According to r2SCAN+rVV10, Ba3Sr3Sb2P4 (P-62m) has a field gradient Vzz (Ba) of -6.47 ×10²¹ V/m², a field gradient's asymmetry (Ba) of 0.68, a quadrupole coupling size (Ba) of 36.9 MHz, a highest NQR line (Ba) of 19.8 MHz, a field gradient Vzz (Sr) of 2.09 ×10²¹ V/m² and a field gradient's asymmetry (Sr) of 0.07.